First-principles data

crystal; space group; case; functional; remark; result
TaVO5; P21/c, #14; self-localized hole; r²SCAN; -; "trapping energy 0.56 eV; trap level above the valence band edge 1.59 eV; strain energy of the distorted lattice 1.03 eV; barrier height for site-to-site hopping 0.07 eV"
Ba4Bi2O; I4mm; Bi on O's site; r²SCAN+rVV10 with HSE06 band edges; further charges may be stable; "N_unpaired (q = +3) 0.00; N_unpaired (q = +1) 0.00; N_unpaired (q = 0) 1"
SrTiO3(011) surface; Imma, #74; terminated by SrO (out of SrO2), with O beneath and, on the other side, terminated by O (out of SrO2), with Ti beneath; r²SCAN; -; "γ_avg 1.66 J m⁻²; average isotropic surface stress (positive = tensile) -1.1 N/m"
ScxZr1−xSi (x = 0.733); Cmcm, #63; randomly substituted solid solution; r²SCAN; -; "mixing enthalpy ΔH_mix 7.2 meV atom⁻¹; Ω (regular solution model) 0.074 eV per shared site; volumetric mass density 3.95 g/cm^3; relative volume deviation from Vegard's law -0.1 %"
sillenite Bi12GeO20; -; V_Bi[0] defect, μ_Bi at the Bi-rich limit; r²SCAN; -; formation energy E_f 5.51 eV
CuAu-I ordered InGaAs2; P-4m2; Te on As's site next to Zn on Ga's site, an ordered alloy; HSE06; -; net spin magnetic moment ms at defect charge 0 0 μ_B
NiCoCr4S8(110) surface; F-43m, #216; terminated by 2 S, with 2 Cr beneath, from the bulk band edges; r²SCAN; -; ionization potential (IP) 5.92 eV
α-quartz SiO2; -; interstitial chromium diffusion, q = 0, unpaired electrons: 4; HSE06; "r2SCAN's value in the smaller cell, where this and the later corrections are taken, differs from the larger cell's by 0.24 eV; this method missed its lab check"; diffusion barrier along [0 0 1] 1.00 eV